Computed values

According to PBEsol on HSE06 geometries, Si on Al's site next to Si on Al's site in α-Al2O3 (R-3c) (charge +1, spin 1/2, about C1 symmetry, nucleus: O with 1 Si at 1.73 Å and 3 Al at 1.89 to 2.10 Å, 1.73 Å from the atom with the most spin) (remark: this charge is never the stable one) has a Fermi contact hyperfine coupling a_iso of ¹⁷O of -122 MHz, an anisotropic ¹⁷O hyperfine coupling constant b (A∥ = a + 2b) of -8.55 MHz and a Voronoi spin population of the atom of 0.063 electrons.
According to PBEsol on HSE06 geometries, a Mn substitutional on Ge (Mn_Ge) in rutile GeO2 (P42/mnm, #136) (charge 0, spin 3/2, about D2h symmetry, nucleus: O with 3 Ge at 1.88 to 1.91 Å, 3.93 Å from the atom with the most spin, mean of 8 alike) has a Fermi contact hyperfine coupling a_iso of ¹⁷O of -0.39 MHz, an anisotropic ¹⁷O hyperfine coupling constant b (A∥ = a + 2b) of -0.29 MHz, an electric quadrupole interaction constant eQV_zz/h of O-17 of 7.79 MHz and a Voronoi spin population of the atom of 0.002 electrons.
According to DD-PBE0 on HSE06 geometries, a complex of a La substitutional on Zr and a Ti substitutional on Zr (La_Zr–Ti_Zr) in baddeleyite (ZrO2) (charge 0, spin 1/2, about C1 symmetry, nucleus: O with 1 Ti at 1.89 Å, 1 Zr at 2.14 Å, 1 O at 2.16 Å and 1 La at 2.50 Å, 2.16 Å from the atom with the most spin) (remark: a lower, rearranged state exists) has a Fermi contact hyperfine coupling a_iso of ¹⁷O of -51.8 MHz, an anisotropic ¹⁷O hyperfine coupling constant b (A∥ = a + 2b) of -53.1 MHz, an electric quadrupole interaction constant eQV_zz/h of O-17 of -4.75 MHz and a Voronoi spin population of the atom of 0.326 electrons.
At the r2SCAN on HSE06 geometries level, C on O's site next to W on Hf's site in monoclinic HfO2 (P21/c) (charge -2, spin 1, on the O site with 4 Hf at a mean 2.20 Å, about C1 symmetry, nucleus: O with 3 Hf at 2.10 to 2.23 Å and 1 W at 2.17 Å, 2.17 Å from the atom with the most spin) (remark: in a test radical the isotropic part was over 25% off the all-electron value) shows a Fermi contact hyperfine coupling a_iso of ¹⁷O of -4.37 MHz and an anisotropic ¹⁷O hyperfine coupling constant b (A∥ = a + 2b) of -2.19 MHz.
At the PBEsol on HSE06 geometries level, a complex of an Al substitutional on Ti and a H interstitial (Al_Ti–H_i) in tetragonal SrTiO3 (I4/mcm, #140) (charge +1, spin 1/2, about C1 symmetry, nucleus: O with 2 Ti at 1.93 to 2.00 Å and 2 Sr at 2.65 to 2.66 Å, 2.8 Å from the atom with the most spin) (remark: some of the distortion may be the host's own) shows a Fermi contact hyperfine coupling a_iso of ¹⁷O of -5.20 MHz, an anisotropic ¹⁷O hyperfine coupling constant b (A∥ = a + 2b) of -8.45 MHz, an electric quadrupole interaction constant eQV_zz/h of O-17 of -0.95 MHz and a Voronoi spin population of the atom of 0.054 electrons.
At the HSE level, a complex of a Cu substitutional on Zn and a Na substitutional on Zn (Cu_Zn–Na_Zn) in ZnO (charge -1, spin 1/2, about Cs symmetry, nucleus: O with 3 Zn at 1.96 to 1.98 Å and 1 Cu at 1.99 Å, 1.99 Å from the atom with the most spin) shows a Fermi contact hyperfine coupling a_iso of ¹⁷O of -4.46 MHz, an anisotropic ¹⁷O hyperfine coupling constant b (A∥ = a + 2b) of -4.68 MHz, an electric quadrupole interaction constant eQV_zz/h of O-17 of -0.64 MHz, a quadrupolar asymmetry parameter η_Q of 0.89, a Voronoi spin population of the atom of 0.023 electrons and an integrated s spin density inside the atomic PAW sphere of 0.001 electrons.
At the HSE level, a K substitutional on Ga (K_Ga) in monoclinic Ga2O3 (charge +2, spin 2, on the Ga site with 4 O at a mean 1.84 Å, about C1 symmetry, nucleus: O with 2 Ga at 1.85 to 1.87 Å and 1 K at 2.29 Å, 3.77 Å from the atom with the most spin) (remark: a lower, rearranged state exists; the ground state is unsure) shows a Fermi contact hyperfine coupling a_iso of ¹⁷O of -16.8 MHz, an anisotropic ¹⁷O hyperfine coupling constant b (A∥ = a + 2b) of -25.3 MHz, a Voronoi spin population of the atom of 0.635 electrons, an integrated s spin density inside the atomic PAW sphere of 0.013 electrons and an atomic p spin population ρ_p (PAW sphere) of 0.534 electrons.
According to DD-PBE0 on HSE06 geometries, C on O's site next to interstitial Li in α-quartz SiO2 (P3221) (charge 0, spin 1/2, about C1 symmetry, nucleus: O with 2 Si at 1.60 Å, 2.79 Å from the atom with the most spin) has a Fermi contact hyperfine coupling a_iso of ¹⁷O of -3.86 MHz, an anisotropic ¹⁷O hyperfine coupling constant b (A∥ = a + 2b) of -2.83 MHz, an electric quadrupole interaction constant eQV_zz/h of O-17 of -5.83 MHz and a Voronoi spin population of the atom of 0.015 electrons.
According to PBEsol on HSE06 geometries, a La substitutional on Zr (La_Zr) in ZrSiO4 (I41/amd, #141) (charge +1, spin 1, about C1 symmetry, nucleus: O with 1 Si at 1.66 Å and 2 Zr at 2.23 to 2.29 Å, 5.67 Å from the atom with the most spin) (remark: the defect's images may have set the spin's place) has a Fermi contact hyperfine coupling a_iso of ¹⁷O of -10.9 MHz, an anisotropic ¹⁷O hyperfine coupling constant b (A∥ = a + 2b) of -19.2 MHz and a Voronoi spin population of the atom of 0.247 electrons.
According to r2SCAN on HSE06 geometries, a complex of a Si substitutional on Hf and a Sr substitutional on Hf (Si_Hf–Sr_Hf) in ordered Hf0.5Zr0.5O2 (Pc, #7) (polar orthorhombic phase, Hf and Zr in alternate (001) planes, charge -1, spin 1/2, about C1 symmetry, nucleus: O with 1 Si at 1.68 Å, 1 Zr at 2.25 Å and 1 Sr at 2.62 Å, 2.07 Å from the atom with the most spin) (remark: this charge is never the stable one; in a test radical the isotropic part was over 25% off the all-electron value) has a Fermi contact hyperfine coupling a_iso of ¹⁷O of -101 MHz and an anisotropic ¹⁷O hyperfine coupling constant b (A∥ = a + 2b) of -57.7 MHz.
At the r2SCAN on HSE06 geometries level, an Au substitutional on Mg (Au_Mg) in MgO (charge 0, spin 1/2, about D4h symmetry, nucleus: O with 5 Mg at 2.04 to 2.15 Å and 1 Au at 2.19 Å, 2.19 Å from the atom with the most spin, mean of 4 alike) (remark: in a test radical the isotropic part was over 25% off the all-electron value) shows a Fermi contact hyperfine coupling a_iso of ¹⁷O of -63.4 MHz and an anisotropic ¹⁷O hyperfine coupling constant b (A∥ = a + 2b) of -20.4 MHz.
At the HSE level, a Co substitutional on Ti (Co_Ti) in rutile TiO2 (P42/mnm, #136) (charge 0, spin 1/2, about C1 symmetry, nucleus: O with 1 Co at 1.91 Å and 2 Ti at 1.93 to 2.00 Å, 1.91 Å from the atom with the most spin) (remark: a lower, rearranged state exists) shows a Fermi contact hyperfine coupling a_iso of ¹⁷O of 1.05 MHz, an anisotropic ¹⁷O hyperfine coupling constant b (A∥ = a + 2b) of -8.21 MHz, an electric quadrupole interaction constant eQV_zz/h of O-17 of -5.33 MHz, a quadrupolar asymmetry parameter η_Q of 0.24, a Voronoi spin population of the atom of 0.007 electrons and an atomic p spin population ρ_p (PAW sphere) of 0.004 electrons.